Q: What does DFT-r2SCAN give for a (110)-oriented Ag3TaS4 surface (space group P-43m, cubic)?
A: The surface energy γ is 0.43 J m⁻².

Q: What does DFT-r2SCAN give for the (011) surface of NaInSn2 (space group P212121)?
A: The surface energy γ is 0.51 J m⁻².

Q: What does DFT-r2SCAN give for a (111)-oriented double perovskite Ba2CaMoO6 surface?
A: The surface energy γ is 1.14 J m⁻².

As measured, Zn (P63/mmc) has a mean surface energy of 0.83 J/m² (solid at melting point).
Task: estimate the r2SCAN+rVV10 result for a (10-10)-oriented hexagonal close-packed Zn surface.
Answer: surface energy γ 1.01 J m⁻²

Q: What does DFT-r2SCAN give for a (102)-oriented LaCu2Ge2 surface (space group I4/mmm, tetragonal)?
A: The surface energy γ is 1.18 J m⁻².

Q: What does DFT-r2SCAN give for the (11-23) surface of Ba3ZrTi2O9 (space group P63/mmc) (remark: perhaps lowered by a distortion)?
A: The surface energy γ is 1.36 J m⁻².

Q: What does DFT-r2SCAN give for a (111)-oriented Sc6Rh2Sn surface (space group Immm, orthorhombic)?
A: The surface energy γ is 1.35 J m⁻².

Task: estimate the DFT-r2SCAN result for the (10-10) surface of Hf4Al3 (space group P6/mmm).
Answer: surface energy γ 2.13 J m⁻²

Q: What does DFT-r2SCAN give for a (331)-oriented CaZrPd2 surface (space group Fm-3m, cubic)?
A: The surface energy γ is 1.04 J m⁻².

Q: What does DFT-r2SCAN give for a (10-17)-oriented Mg4Ag5In surface (space group R-3m, rhombohedral)?
A: The surface energy γ is 0.93 J m⁻².

Task: estimate the DFT-r2SCAN result for the (210) surface of Fe4Ni5 (space group P4/mmm).
Answer: surface energy γ 2.75 J m⁻²

Q: What does DFT-r2SCAN give for the (111) surface of NiZnBi (space group F-43m) (no spin)?
A: The surface energy γ is 0.78 J m⁻².

Task: estimate the DFT-r2SCAN result for a (013)-oriented Sr2AgZn surface (space group Amm2, orthorhombic).
Answer: surface energy γ 0.54 J m⁻²

Q: What does DFT-r2SCAN give for the (211) surface of CaPt4Ga2 (space group I4/mmm)?
A: The surface energy γ is 1.01 J m⁻².

Q: What does r2SCAN+rVV10 give for a (210)-oriented cubic BaPbO3 surface?
A: The surface energy γ is 1.19 J m⁻².

Q: What does DFT-r2SCAN give for a (20-21)-oriented CaMg2As2 surface (space group P-3m1, trigonal)?
A: The surface energy γ is 0.80 J m⁻².

Task: estimate the DFT-r2SCAN result for a (11-20)-oriented Mg7Ag12Ga surface (space group R3m, rhombohedral).
Answer: surface energy γ 0.93 J m⁻²

Task: estimate the r2SCAN+U+rVV10 result for a (20-21)-oriented 2H delafossite AgCoO2 surface (non-spin-polarized) (remark: may be polar).
Answer: surface energy γ 1.81 J m⁻²

Task: estimate the DFT-r2SCAN result for the (111) surface of W2Al (space group P42/mnm).
Answer: surface energy γ 2.94 J m⁻²

Task: estimate the DFT-r2SCAN result for a (211)-oriented CePt2Au3 surface (space group Imm2, orthorhombic).
Answer: surface energy γ 1.29 J m⁻²

Q: What does r2SCAN+rVV10 give for a (01-1)-oriented CuCd8Sb15 surface (space group P1, triclinic) (remark: perhaps lowered by a distortion)?
A: The surface energy γ is 0.49 J m⁻².

Task: estimate the DFT-r2SCAN result for a (010)-oriented layered perovskite Sr2Nb2O7 surface (space group Cmc21, orthorhombic).
Answer: surface energy γ 0.46 J m⁻²

Task: estimate the r2SCAN+rVV10 result for the (103) surface of Ag2BeSiSe4 (space group I-4).
Answer: surface energy γ 0.60 J m⁻²

Q: What does DFT-r2SCAN give for a (121)-oriented ScReAl surface (space group Imma, orthorhombic)?
A: The surface energy γ is 2.00 J m⁻².

Q: What does DFT-r2SCAN give for a (130)-oriented Zr5TaSi4 surface (space group P4/m, tetragonal)?
A: The surface energy γ is 2.32 J m⁻².

Q: What does r2SCAN+rVV10 give for a (021)-oriented InGaTe3 surface (space group Cc, monoclinic)?
A: The surface energy γ is 0.46 J m⁻².

Task: estimate the DFT-r2SCAN result for a (100)-oriented YBi3Ta12O36 surface (space group Cm, monoclinic).
Answer: surface energy γ 0.93 J m⁻²

Task: estimate the r2SCAN+rVV10 result for the (10-14) surface of Pt2CuSn4 (space group R-3m).
Answer: surface energy γ 1.05 J m⁻²

Q: What does DFT-r2SCAN give for a (010)-oriented Zr2Cu surface (space group C2/m, monoclinic)?
A: The surface energy γ is 1.77 J m⁻².

Q: What does r2SCAN+rVV10 give for a (101)-oriented Ba3Sn2 surface (space group P4/mbm, tetragonal)?
A: The surface energy γ is 0.61 J m⁻².

Task: estimate the r2SCAN+rVV10 result for a (010)-oriented K3Ge(OH)S3·H2O surface (space group P-1, triclinic).
Answer: surface energy γ 0.33 J m⁻²

Task: estimate the DFT-r2SCAN result for a (211)-oriented Mg2Au3 surface (space group I4/mmm, tetragonal).
Answer: surface energy γ 1.02 J m⁻²